Calculations on Sc6As4TeS (C2/m) with PBEsol yield a formation energy per atom of -1.50 eV/atom.

Calculations on Ti₆Al₃C₂N (P6₃22, #182) with r2SCAN yield a formation energy per atom of -1.00 eV/atom.

Calculations on Ta₃Ir₃RuAl (I4/mmm, #139) with r2SCAN yield a formation energy per atom of -0.70 eV/atom.

With r2SCAN, we obtain for Ti₂Pd₃Au₄ (C2/m, #12) a formation energy per atom of -0.48 eV/atom.

Calculations on Co₂Cu₂In₂BiSb (Pm, #6) with r2SCAN+rVV10 yield a formation energy per atom of 0.18 eV/atom.

With r2SCAN, we obtain for Ru₄AlGe₅ (Amm2, #38) a formation energy per atom of -0.14 eV/atom.

Calculations on HgZn4Te5 (I-4m2) with PET-MAD-S 1.6+D3(BJ) (machine-learned potential) yield a formation energy per atom of -0.49 eV/atom.

Calculations on W₂B₃ (Imm2, #44) with PET-MAD-S 1.6 (machine-learned potential) yield a formation energy per atom of -0.30 eV/atom.

Calculations on Bi₂AsS (R-3m, #166) with HSE06 (remark: doubtful: it includes the strain energy of another functional's geometry) yield a formation energy per atom of 0.00 eV/atom.

Calculations on SrCa₃Ag₈ (C2, #5) with PBEsol yield a formation energy per atom of -0.27 eV/atom.

Calculations on TiNiAl₆ (C2, #5) with r2SCAN yield a formation energy per atom of -0.31 eV/atom.

Calculations on CaSn₂ (R-3m, #166) with r2SCAN+SOC yield a formation energy per atom of -0.53 eV/atom.

With HSE06, we obtain for NiAgCu5 (I4mm) (remark: doubtful: it includes the strain energy of another functional's geometry) a formation energy per atom of 0.10 eV/atom.

Calculations on Cs2ZrCl4Br2 (C2/m) with HSE06 yield a formation energy per atom of -2.07 eV/atom.

With HSE06, we obtain for Co₂NiPd₂Pt₅Cu₆ (P1, #1) (remark: doubtful: it includes the strain energy of another functional's geometry) a formation energy per atom of -0.16 eV/atom.

Calculations on NaCl-type barium polonide with PBEsol yield a formation energy per atom of -1.56 eV/atom.

With HSE06, we obtain for Ba4AgZn (P4/mmm) a formation energy per atom of -0.14 eV/atom.

With HSE06, we obtain for Ca2BiSbO7 (Imma) a formation energy per atom of -1.95 eV/atom.

Calculations on BaZnAlSi₂ (I-4m2, #119) with PBEsol yield a formation energy per atom of -0.31 eV/atom.

Calculations on Zr₄Zn₂In₅ (P2/m, #10) with r2SCAN yield a formation energy per atom of -0.40 eV/atom.

With PBEsol, we obtain for TaNb₃Pt₄Si₄ (Pm, #6) a formation energy per atom of -0.85 eV/atom.

With SOGGA11, we obtain for Cu2In5GaP4S4 (I-42m) a formation energy per atom of -0.29 eV/atom.

Calculations on a 2D form of vanadium diselenide (P6₃/mmc, #194) (1 layer) with r2SCAN+D3(BJ) yield a formation energy per atom of -0.74 eV/atom.

With HSE06, we obtain for cadmium germanium phosphide chalcopyrite a formation energy per atom of -0.15 eV/atom. Experimentally, CdGeP2 (I-42d) has a formation enthalpy of -0.252 eV/atom.